Ga2InAu2 (P63/mmc), r²SCAN geometry; r2SCAN; ρ₀λ product along a (constant mean free path approximation) 10.3 ×10⁻¹⁶ Ω m²; product of bulk resistivity and electron mean free path for current along c, with constant mean free path 19.5 ×10⁻¹⁶ Ω m²; ratio λ/⟨σ⟩ of mean free path to direction-averaged conductivity (constant λ) 12.3 ×10⁻¹⁶ Ω m²
Pt4Na3Ge4 (I-43m), r²SCAN geometry; LAK; ρλ at constant λ 25.0 ×10⁻¹⁶ Ω m²
Ti2GeC MAX phase (P63/mmc), r2SCAN structure; LAK; ρ₀λ product along a (constant mean free path approximation) 11.4 ×10⁻¹⁶ Ω m²; product of bulk resistivity and electron mean free path for current along c, with constant mean free path 15.2 ×10⁻¹⁶ Ω m²; ratio λ/⟨σ⟩ of mean free path to direction-averaged conductivity (constant λ) 12.4 ×10⁻¹⁶ Ω m²
CoLaGe3 (I4mm), r²SCAN geometry; LAK; ρ₀λ product along a (constant mean free path approximation) 22.8 ×10⁻¹⁶ Ω m²; product of bulk resistivity and electron mean free path for current along c, with constant mean free path 17.6 ×10⁻¹⁶ Ω m²; ratio λ/⟨σ⟩ of mean free path to direction-averaged conductivity (constant λ) 20.7 ×10⁻¹⁶ Ω m²
fcc thallium, r²SCAN geometry; r2SCAN (remark: the lattice has imaginary phonons at 295 K in one or more functionals); ρλ at constant λ 8.11 ×10⁻¹⁶ Ω m²
NiSb3 (Im-3), r2SCAN structure; LAK; ρλ at constant λ 17.1 ×10⁻¹⁶ Ω m²
Y2Cu2In (P4/mbm), r2SCAN structure; r2SCAN; ρ₀λ product along a (constant mean free path approximation) 17.0 ×10⁻¹⁶ Ω m²; product of bulk resistivity and electron mean free path for current along c, with constant mean free path 9.18 ×10⁻¹⁶ Ω m²; ratio λ/⟨σ⟩ of mean free path to direction-averaged conductivity (constant λ) 13.3 ×10⁻¹⁶ Ω m²
NiCaGe (P4/nmm), r²SCAN geometry; PBEsol; ρ₀λ product along a (constant mean free path approximation) 9.37 ×10⁻¹⁶ Ω m²; product of bulk resistivity and electron mean free path for current along c, with constant mean free path 27.3 ×10⁻¹⁶ Ω m²; ratio λ/⟨σ⟩ of mean free path to direction-averaged conductivity (constant λ) 12.0 ×10⁻¹⁶ Ω m²
bcc potassium, r²SCAN geometry; r2SCAN; ρλ at constant λ 22.9 ×10⁻¹⁶ Ω m²
Mo3BaSe3 (P63/m), r²SCAN geometry; HSE06; ρ₀λ product along a (constant mean free path approximation) 353 ×10⁻¹⁶ Ω m²; product of bulk resistivity and electron mean free path for current along c, with constant mean free path 15.0 ×10⁻¹⁶ Ω m²; ratio λ/⟨σ⟩ of mean free path to direction-averaged conductivity (constant λ) 41.4 ×10⁻¹⁶ Ω m²
beta1-NiZn (P4/mmm); LAK (remark: not checked against measurements); ρ₀λ product along a (constant mean free path approximation) 14.2 ×10⁻¹⁶ Ω m²; product of bulk resistivity and electron mean free path for current along c, with constant mean free path 6.23 ×10⁻¹⁶ Ω m²; ρλ averaged over directions at constant λ 9.95 ×10⁻¹⁶ Ω m²
Zn2Lu (Imma), structure optimized with r2SCAN, axes chosen so that c > b > a; PBEsol; ρ₀λ product along a (constant mean free path approximation) 11.0 ×10⁻¹⁶ Ω m²; product of bulk resistivity and electron mean free path for current along b, with constant mean free path 12.6 ×10⁻¹⁶ Ω m²; product of bulk resistivity and electron mean free path for current along c, with constant mean free path 15.9 ×10⁻¹⁶ Ω m²; ratio λ/⟨σ⟩ of mean free path to direction-averaged conductivity (constant λ) 12.9 ×10⁻¹⁶ Ω m²